DFT results

Formula & Case & Theory & Distance from Zr to its nearest bonded O neighbour [Å] & Maximum bond distance r$_{max}$(Zr–O) [Å] & Length of the Zr-F bond to the adsorbed species [Å] \\
\hline
hydroxyl-covered monoclinic ZrO$_{2}$(-111) with a bridging OH density of 4.5 × 10¹⁴ cm⁻² & surface Zr atom (bonded to 6 O, and to F of the adsorbate; 1.6 Å below the adsorbate-free surface's top heavy atom) beside intact adsorbed CHF3, surface coverage 0.75 nm⁻² & r2SCAN+rVV10 & 1.99 & 2.32 & 2.58 \\